LAK on r2SCAN geometries gives an O atom (bonded to 1 In, 1 Ga and 2 Zn; 3.21 Å from the defect) at an O vacancy with one H 4.3 Å away (charge +1; as H on metal; the missing O was bonded to 3 Ga and 1 Zn; the metals nearest to the vacant site are Ga at 2.1 Å, Zn at 2.2 Å, Ga at 2.4 Å, Ga at 2.5 Å and Ga at 3.1 Å) in InGaZnO<sub>4</sub> (amorphous, low density, 5.53 g/cm³) (remark: such values missed their lab check; a learned potential made the glass; the structure isn't a minimum in HSE06) a quadrupole coupling C_Q of ¹⁷O of 2.00 MHz.
r2SCAN gives an In atom (bonded to 5 O; to 4 O without the defect; 2.57 Å from the defect) at interstitial H (charge +1; as a hydroxyl; nearest metals Zn at 2.2 Å, Zn at 2.4 Å, In at 2.6 Å, Zn at 2.6 Å and Ga at 2.9 Å) in amorphous In-Ga-Zn-O (In:Ga:Zn = 1:3:2) (remark: such values missed their lab check, which had only other elements; a learned potential made the glass) a quadrupole coupling C_Q of ¹¹⁵In of -222 MHz and a field-gradient asymmetry η of 0.33.
r2SCAN+rVV10//rev-vdW-DF2 gives the surface reaction CHNH<sub>2</sub>_ads → NH<sub>2</sub>_ads + CH_ads on Mo<sub>5</sub>Si<sub>3</sub>(110), Si termination (remark: the same calculation in rev-vdW-DF2 missed its lab check) an activation barrier from the adsorbed reactant of 0.86 eV.
HSE06 gives a Cu-for-B substitution in c-boron nitride (charge -1, spin 1/2, about Cs symmetry, nucleus: Cu with 4 N at 1.81 to 1.82 Å, part of the defect and with the most spin) (remark: transition-metal guests' couplings missed their lab check; the orbital term is left out, and may be large) an axial ⁶³Cu hyperfine coupling b (A∥ = a + 2b) of -174 MHz.
r2SCAN predicts that sphalerite-type AlN with Y occupying 8.33% of the cation sublattice (stress-free, one quasi-random Al44Y4N48 cell) (remark: not checked against measurements) has an energy relative to the wurtzite phase of 33.5 meV per formula unit.
LAK on r2SCAN geometries predicts that an O atom (bonded to 2 In and 1 Zn; to 2 In and 2 Zn without the defect; 3.23 Å from the defect) at an O vacancy holding one H (charge +1; as H on metal; the missing O was bonded to 2 In and 2 Zn; nearest metals Zn at 1.5 Å, In at 2.2 Å, In at 2.3 Å, Zn at 2.3 Å and Zn at 3.4 Å) in amorphous In-Ga-Zn-O (In:Ga:Zn = 3:1:1) (remark: such values missed their lab check; a learned potential made the glass; the sign means little, as η is near 1) has a quadrupole coupling C_Q of ¹⁷O of -3.68 MHz.
r2SCAN+rVV10 gives cubic rocksalt (B1) AlN with zinc and tungsten substituting 12.5% and 4.17% of the cations, respectively (stress-free, one quasi-random Al40Zn6W2N48 cell) (remark: the same calculation in HSE06 missed its lab check) a calculated band gap (counting any defect levels) of 1.24 eV.
r2SCAN gives a Zn atom (bonded to 4 O at 1.96 to 2.04 Å) (the higher in coupling of 2 such) in amorphous InZnO_x (In/Zn = 1/5) (defect-free, quenched sample 6) (remark: such values missed their lab check; a learned potential made the glass) a quadrupole coupling C_Q of ⁶⁷Zn of 30.5 MHz and a field-gradient asymmetry η of 0.41.